Simulation summary

ordered Zn$_{0.75}$Cd$_{0.25}$At$_2$ [P$\bar{3}$m1]
functional: PET-MAD-S 1.6+D3(BJ) (machine-learned potential)
bulk elastic modulus: 23 GPa

In$_5$As$_3$S$_3$ [Pmm2]
functional: SevenNet-l3i5 (machine-learned potential)
bulk elastic modulus: 29 GPa

Ni$_2$MoTi$_3$ [P4/mmm]
functional: PET-OMat-S (machine-learned potential)
bulk elastic modulus: 155 GPa

ordered Mo$_{0.375}$W$_{0.625}$ [I$\bar{4}$m2]
functional: PET-OMAD-S (machine-learned potential)
bulk elastic modulus: 283 GPa

Ta$_2$Y$_3$La$_2$O$_{12}$ [C2/m]
functional: PBEsol
bulk elastic modulus: 154 GPa

W$_3$Mo$_2$V [P4/mmm]
functional: HSE06
bulk elastic modulus: 297 GPa

HgPt3Al8 [Pm-3m]
functional: HSE06
bulk elastic modulus: 100 GPa

SrCdZn2In [Imm2]
functional: PBEsol
bulk elastic modulus: 50 GPa

CuInSi2O6 [R32]
functional: PBEsol
bulk elastic modulus: 245 GPa

ordered Mg$_{0.5}$Zn$_{0.5}$Lu [Fm$\bar{3}$m]
functional: HSE06
bulk elastic modulus: 54 GPa

AgGa2AsTe2 [I-4m2]
functional: PET-MAD-S 1.6 (machine-learned potential)
bulk elastic modulus: 50 GPa

BaTiAs2 [P63/mmc]
functional: PET-OMat-S (machine-learned potential)
bulk elastic modulus: 61 GPa